With r2SCAN meta-GGA, we obtain for an AcN(10-10) slab (space group P6_3mc) (3.7 Å film) an EA of 1.53 eV.
Calculations on cubic Mg2Ge with HSE06@PBE yield a theoretical lowest direct bandgap of 1.724 eV. Measurements on it find a smallest direct gap of 1.64 eV.
Calculations on substitutional arsenic on the carbon site (AsC) (next to 4 Sn) in Sn2Si3C4Ge (space group Cm) (1 in 12) with DFT-LDA yield a D(E) averaged from about 0.4 eV below to about 0.4 eV above EF of 0.150 states/eV per atom.
With GGA-PBE, we obtain for substitutional lithium on the gold site (LiAu) in AuNb3 (space group Pm-3n) (1 in 8) a lattice parameter along the a axis of 5.222 angstrom, an average bond length at the dopant site (12 nearest neighbors) of 2.871 angstrom and a relative change in volume per atom of -0.523 %.
Calculations on a NiCu(110) slab (space group P4/mmm) (7.0 Å film) with WC yield a theoretical band gap of 0.00 eV.
With DFT-LDA, we obtain for substitutional aluminum on the germanium site (AlGe) (site 1 of 2) in ZrHfGe2O8 (space group I-4m2) (1 in 6) (remark: doubtful: it includes the strain energy of another functional's geometry) a substitutional energy of -1.05 eV.
With r²SCANh, we obtain for W2SnHfO10 (space group Pm) (remark: doubtful: it includes the strain energy of another functional's geometry) an energy of mixing ΔE_mix (reference states: SnWO5 and HfWO5, both in space group Pm) of 14.1 meV/atom.
With GGA-PBEsol, we obtain for ordered Ge0.5Si0.5P (space group Cm) an average volume per atom of 16.6 Å³/atom.
With GGA-PBE, we obtain for substitutional tungsten on the zirconium site (WZr) (site 2 of 2) in Ta2Zr3C5 (space group C2/m) (1 in 9) (remark: doubtful) a substitutional energy of 2.40 eV.
With r2SCAN meta-GGA, we obtain for Al3GaIn2Sb6 (space group C2) (remark: doubtful: it includes the strain energy of another functional's geometry) an energy of mixing ΔE_mix (reference states: GaAlSb2 and InAlSb2, both in space group P-4m2) of 1.477 meV/atom.
Calculations on a Pb2Rh(101) slab (space group I4/mcm) (6.7 Å film) with SevenNet-l3i5 (machine-learned potential) yield a specific surface energy of 0.50 J/m2.
With GGA-PBE, we obtain for the (110) surface of IrMn (space group P4/mmm) (3.7 Å film) a WF of 4.66 eV.
With HSE06 hybrid DFT, we obtain for a Pb6S3SeTe2(100) slab (space group C2/m) (19.8 Å film) an E_vac − E_VBM of 4.87 eV.
With rev-vdW-DF2, we obtain for a sheet of Mo2Te3S (space group Cm) (1 layer) (remark: doubtful) an EA of 4.32 eV.
Calculations on an orthorhombic SnCdO3(001) slab (8.3 Å film) with GGA-PBE yield an EA of 5.95 eV.
With PET-OMAD-S (machine-learned potential), we obtain for a LiAu3(111) slab (space group Pm-3m) (11.5 Å film) a specific surface energy of 0.92 J/m2.